According to vdW-DF3-opt1, CuSn4 (Ccce) (+1% uniaxial strain along [010]) has a density of states N(E) averaged over approximately EF ± 0.2 eV of 0.437 states/eV per atom.

According to hybrid DFT (HSE06), tetragonal LaRh2B2N (I4/mmm) has a density of states N(E) averaged over approximately EF ± 0.2 eV of 0.104 states/eV per atom, an arithmetic mean of the Voigt and Reuss shear moduli of 90.20 GPa, an aggregate Young's modulus Y (VRH) of 237.4 GPa, an elastic stiffness constant C11 of 305.5 GPa, an elastic stiffness constant C12 of 164.5 GPa and an elastic stiffness constant C13 of 162.3 GPa.

According to optB86b-vdW, MgHfPtZn (F-43m) (+0.75% biaxial strain in the (001) plane) has a density of states N(E) averaged over approximately EF ± 0.2 eV of 0.464 states/eV per atom, an average band velocity magnitude at EF of 4.334 10⁵ m/s, a ΔE vs. the undeformed cell of 0.574 meV atom⁻¹ and an average in-plane stress (tensile positive) of 0.796 GPa.

According to DFT (r2SCAN), tetragonal Ti4CN (I-4m2) has a density of states N(E) averaged over approximately EF ± 0.2 eV of 0.478 states/eV per atom, an isotropically averaged Drude plasma energy of 3.486 eV, an in-plane Drude plasma frequency of 3.444 eV, a Drude plasma energy ħω_p along the c axis of 3.570 eV, a ⟨ρλ⟩ (orientational average) of 15.05 10⁻¹⁶ Ω m² and a bulk resistivity × MFP, basal plane of 14.63 10⁻¹⁶ Ω m².

According to HISS, cubic hafnium trialuminide (Pm-3m) (12 GPa) has a density of states N(E) averaged over approximately EF ± 0.2 eV of 0.383 states/eV per atom and an average band velocity magnitude at EF of 8.615 10⁵ m/s.

According to AM05, BaCa4Cd (P4/mmm) (+3% biaxial strain in the (001) plane, other dimensions held) has a density of states N(E) averaged over approximately EF ± 0.2 eV of 1.037 states/eV per atom, a ΔE vs. the undeformed cell of 10.68 meV atom⁻¹ and an average in-plane stress (tensile positive) of 1.502 GPa.

At the MN15-L level, Sc2ZrAg3 (P4/mmm) shows a density of states N(E) averaged over approximately EF ± 0.2 eV of 1.020 states/eV per atom.

At the hybrid DFT (HSE06) level, tetragonal BaAuIn5 (P4/mmm) (remark: doubtful: the k-mesh, or the interpolation on it, may be too coarse) shows a density of states N(E) averaged over approximately EF ± 0.2 eV of 0.391 states/eV per atom.

According to DFT-PBEsol, hexagonal AuCu5 (P-62m) has a density of states N(E) averaged over approximately EF ± 0.2 eV of 0.325 states/eV per atom, an isotropically averaged Drude plasma energy of 7.978 eV, an in-plane Drude plasma frequency of 7.983 eV, a Drude plasma energy ħω_p along the c axis of 7.970 eV, a ⟨ρλ⟩ (orientational average) of 7.642 10⁻¹⁶ Ω m² and a bulk resistivity × MFP, basal plane of 7.433 10⁻¹⁶ Ω m².

At the DFT-PBEsol level, YPd7 (Fm-3m) shows a density of states N(E) averaged over approximately EF ± 0.2 eV of 1.107 states/eV per atom, an arithmetic mean of the Voigt and Reuss shear moduli of 54.47 GPa, an aggregate Young's modulus Y (VRH) of 147.8 GPa, an elastic stiffness constant C11 of 209.8 GPa, an elastic stiffness constant C12 of 151.9 GPa and an elastic stiffness constant C44 of 83.02 GPa.

At the OFR2 level, hexagonal ScTiIr (P-62m) shows a density of states N(E) averaged over approximately EF ± 0.2 eV of 1.185 states/eV per atom.

According to BLYP, cubic InNiSb (F-43m) has a density of states N(E) averaged over approximately EF ± 0.2 eV of 0.439 states/eV per atom and an average band velocity magnitude at EF of 6.894 10⁵ m/s.

According to DFT-PBEsol, hexagonal Sc3PdGa5 (P-62m) has a density of states N(E) averaged over approximately EF ± 0.2 eV of 0.272 states/eV per atom, an arithmetic mean of the Voigt and Reuss shear moduli of 69.76 GPa, an aggregate Young's modulus Y (VRH) of 171.9 GPa, an elastic stiffness constant C11 of 186.6 GPa, an elastic stiffness constant C12 of 59.78 GPa and an elastic stiffness constant C13 of 72.08 GPa.

According to DFT (r2SCAN), Ga2Al3N3P2 (R3m) (at 7.5 GPa) has a density of states N(E) averaged over approximately EF ± 0.2 eV of 0.071 states/eV per atom.

At the HSE06+D3(BJ) level, monoclinic Hf3S4Te2 (C2/m) (+1% (100) biaxial strain) shows a density of states N(E) averaged over approximately EF ± 0.2 eV of 0.049 states/eV per atom, a ΔE vs. the undeformed cell of 1.157 meV atom⁻¹ and an average in-plane stress (tensile positive) of 0.772 GPa.

At the DFT (LDA) level, hexagonal Mn2Ge (P6_3/mmc) (+1% (0001) biaxial strain) shows a density of states N(E) averaged over approximately EF ± 0.2 eV of 1.002 states/eV per atom, a spin polarization around the Fermi energy of -27.67 % and a highest spin moment of any atom of 2.707 μ_B.

According to rSCAN, hexagonal HfNiP (P-6m2) has a density of states N(E) averaged over approximately EF ± 0.2 eV of 0.526 states/eV per atom and an average band velocity magnitude at EF of 4.375 10⁵ m/s.

According to hybrid DFT (HSE06), cubic Nd3SrN (Pm-3m) (remark: doubtful: the cells may be in different spin or electronic states, so their differences needn't come from the stated change) has a density of states N(E) averaged over approximately EF ± 0.2 eV of 0.712 states/eV per atom, a spin polarization around the Fermi energy of 13.74 % and a highest spin moment of any atom of 3.172 μ_B.

At the LAK level, PdAgO2 (Pmmm) (-1% biaxial strain in the (001) plane) shows a density of states N(E) averaged over approximately EF ± 0.2 eV of 0.431 states/eV per atom, an average band velocity magnitude at EF of 3.209 10⁵ m/s, a ΔE vs. the undeformed cell of 1.629 meV atom⁻¹ and an average in-plane stress (tensile positive) of -1.523 GPa.

According to DFT (r2SCAN), HfCuZn4 (P6/mmm) has a density of states N(E) averaged over approximately EF ± 0.2 eV of 0.375 states/eV per atom, an isotropically averaged Drude plasma energy of 5.842 eV, an in-plane Drude plasma frequency of 5.021 eV, a Drude plasma energy ħω_p along the c axis of 7.207 eV, a ⟨ρλ⟩ (orientational average) of 10.99 10⁻¹⁶ Ω m² and a bulk resistivity × MFP, basal plane of 13.91 10⁻¹⁶ Ω m².

At the MS2 level, MoIr3 (P63/mmc) shows a density of states N(E) averaged over approximately EF ± 0.2 eV of 0.579 states/eV per atom.

At the optB86b-vdW level, hexagonal RuGe2Al6 (P-62m) shows a density of states N(E) averaged over approximately EF ± 0.2 eV of 0.275 states/eV per atom.

According to HISS, tetragonal ZrTiNi2Ge4 (P4mm) (20 GPa) has a density of states N(E) averaged over approximately EF ± 0.2 eV of 0.342 states/eV per atom.

According to DFT (LDA), orthorhombic HfTa2NbC4 (Pmm2) has a density of states N(E) averaged over approximately EF ± 0.2 eV of 0.322 states/eV per atom.

According to DFT (r2SCAN), rhombohedral Sc2GeSe (R-3m) (+3.38% [0001]/[1-100] shear strain) has a density of states N(E) averaged over approximately EF ± 0.2 eV of 0.160 states/eV per atom, an average band velocity magnitude at EF of 5.545 10⁵ m/s, a ΔE vs. the undeformed cell of 4.777 meV atom⁻¹ and a shearing stress of 2.208 GPa.

According to DFT (LDA), tetragonal Zr2Ta2Rh (I4/mmm) has a density of states N(E) averaged over approximately EF ± 0.2 eV of 0.941 states/eV per atom.

According to HISS, tetragonal ditantalum silicide (I4/mcm) (+2.4% strain along the [100] axis, no transverse cell relaxation) has a density of states N(E) averaged over approximately EF ± 0.2 eV of 0.345 states/eV per atom, a ΔE vs. the undeformed cell of 10.21 meV atom⁻¹ and a uniaxial tensile stress (negative in compression) of 8.585 GPa.

At the HISS+SOC level, monoclinic La4PAsSb2 (P2/m) (+1% strain along the [001] axis, no transverse cell relaxation) shows a density of states N(E) averaged over approximately EF ± 0.2 eV of 0.049 states/eV per atom, a ΔE vs. the undeformed cell of 1.162 meV atom⁻¹ and a uniaxial tensile stress (negative in compression) of 1.161 GPa.

At the vdW-DF-cx level, tetragonal Ti2Ag (I4/mmm) shows a density of states N(E) averaged over approximately EF ± 0.2 eV of 0.623 states/eV per atom, an average band velocity magnitude at EF of 3.508 10⁵ m/s, an isotropically averaged Drude plasma energy of 3.916 eV, an in-plane Drude plasma frequency of 3.560 eV, a Drude plasma energy ħω_p along the c axis of 4.544 eV and a ⟨ρλ⟩ (orientational average) of 14.35 10⁻¹⁶ Ω m².

According to DFT (r2SCAN), orthorhombic Hf2Mo (Cmcm) (+1% [010] uniaxial strain) has a density of states N(E) averaged over approximately EF ± 0.2 eV of 1.074 states/eV per atom.

According to DFT (LDA), tetragonal WIr4Al5 (P4/mmm) has a density of states N(E) averaged over approximately EF ± 0.2 eV of 0.439 states/eV per atom.

At the DFT (r2SCAN) level, tetragonal HfRuN (P4/nmm) shows a density of states N(E) averaged over approximately EF ± 0.2 eV of 0.581 states/eV per atom, an isotropically averaged Drude plasma energy of 4.276 eV, an in-plane Drude plasma frequency of 5.074 eV, a Drude plasma energy ħω_p along the c axis of 1.835 eV, a ⟨ρλ⟩ (orientational average) of 11.78 10⁻¹⁶ Ω m² and a bulk resistivity × MFP, basal plane of 8.325 10⁻¹⁶ Ω m².